reaction H2* → 2 H* on Ni/Si-terminated NiSi(111) precovered with 5.2 H per nm², simulation cell of 1.16 nm² in the surface plane by RPBE//rev-vdW-DF2 (remark: the layer rearranges into a higher form than its reference, and a lower one may exist; the search may have missed a lower arrangement of the layer; it binds differently on the clean surface) → coverage-induced shift of the transition-state energy from its clean-surface value, both relative to the gas phase 0.45 eV